Computed values

Compound & Space group & System & Theory & Remark & Result \\
\hline
In₃GaAs₄ & Amm2 & - & DFT-r2SCAN & - & ΔE_f -0.32 eV atom⁻¹ \\
Mg5In4Al & P4/mmm & (110) surface, 4.5 Å film & DFT-HSE06 & doubtful & mean density of states in a window of roughly ±0.2 eV centred on E_F 0.429 states/eV per atom \\
InCr3VTe8 & R3m & neutral Cr-on-Te antisite (next to 2 Cr and 1 V), 26-atom cell & DFT-HSE06 & - & net μ_spin per cell 27.99 Bohr magnetons; largest on-site spin moment 3.991 Bohr magnetons \\
Mn₂FeAs & F-43m & - & PET-OMat-S (machine-learned potential) & - & bulk modulus B_0 187 GPa \\
Mn₂Ga₂Sn & - & (0001) slab, about 15 Å thick (on the ordered crystal's own axes) & DFT-PBEsol & - & a-axis lattice constant 4.338 Å; average nearest-neighbor distance 2.515 Å; thickness d from the bottommost to the topmost atom 13.69 Å \\
Ag₄SbSe₄ & C2/m & (110) surface plane, 11.0 Å film & DFT-PBEsol & - & average nearest-neighbor distance 2.547 Å; extent of the slab's atomic coordinates along the surface normal 10.89 Å; minimum nearest-neighbour distance 2.495 Å \\
SrBe₂P₂ & I4/mmm & (100) surface plane, 9.1 Å film & DFT-r2SCAN & - & electron affinity χ 3.71 eV \\
CoNi₂Se₄ & C2/m & (010) surface plane, 7.2 Å film & DFT-HSE06 & - & computed E_gap 0.00 eV \\
TlSe-type InGaTe₂ & - & Sb dopant on an In site (Sb_In), 1 in 8 & HISS+SOC & - & computed width of the largest electronic gap close to E_F 0.249 eV; computed occupied-unoccupied gap 0.249 eV \\
Nb₅Ir₇ & Pmm2 & neutral missing Ir atom (v_Ir) (site 3 of 5), 24-atom cell, Ir-rich & DFT-PBEsol & - & E_f 2.72 eV \\
Ca₃ZnAl₃Ge₂ & P-62m & - & r2SCAN+SOC & doubtful: it includes the strain energy of another functional's geometry & ΔE_f -0.51 eV atom⁻¹ \\
In₄Sn₄BiSb₃ & P3m1 & - & DFT-r2SCAN & - & volume per atom 29.8 Å^3/atom \\
MgHg3S4 & P-43m & In substituting for Mg, 1 in 4 & DFT-PBEsol & - & computed occupied-unoccupied gap 0.000 eV \\
beta-NaBH₄ & P4₂/nmc & (001) surface plane, 11.6 Å film & BEEF-vdW & - & computed E_gap 5.68 eV \\
Ge9C & Imm2 & (100) surface, 3.8 Å film & WC & - & computed E_gap 0.73 eV \\
Mg2PbS3 & P-3m1 & - & WC & - & conduction-band effective mass 0.38 m_e \\
SrNiSn3 & I4mm & Zr substituting for Sr, 1 in 5 & r2SCAN+SOC & - & mean density of states in a window of roughly ±0.4 eV centred on E_F 0.383 states/eV per atom \\
ScVO4 & Cmcm & Hf substituting for V, 1 in 6 & DFT-HSE06 & - & substitution energy E_sub 1.60 eV \\
2H delafossite CuAlO₂ & - & Pt dopant on an Al site (Pt_Al), 12.5% Pt & vdW-DF-C09 & - & computed width of the largest electronic gap close to E_F 1.194 eV; computed occupied-unoccupied gap 0.000 eV \\
RhPt₂B & Pmmn & (100) surface plane, 6.9 Å film & SevenNet-l3i5 (machine-learned potential) & - & surface energy per unit area 1.78 J/m2 \\
La₃InO₃ & C2/m & neutral missing O atom (v_O) (site 3 of 3), 28-atom cell & DFT-r2SCAN & doubtful & mean density of states in a window of roughly ±0.4 eV centred on E_F 0.305 states/eV per atom \\
Fe₅Pt₄Ni₇ & Pmmm & Al dopant on a Fe site (Al_Fe) (site 2 of 3), 20% Al & PBEsol+DMFT & - & largest long-lived d-shell local moment in the paramagnetic state 2.702 Bohr magnetons; largest instantaneous d-shell magnetic moment 2.878 Bohr magnetons \\
1T-TiS₂ & - & Cd dopant on a Ti site (Cd_Ti), 1 in 9 & r2SCAN+SOC & doubtful: it includes the strain energy of another functional's geometry & substitution energy E_sub 5.33 eV \\
CaZnSi & P6₃/mmc & Li dopant on a Zn site (Li_Zn), 1 in 8 & DFT-r2SCAN & - & substitution energy E_sub 0.53 eV \\